First-principles data

hexagonal close-packed Rh (10-11), 12.3 Å thick film by DFT (PBE) (remark: doubtful: it includes the strain energy of another functional's geometry) => surface energy 2.1 J m-2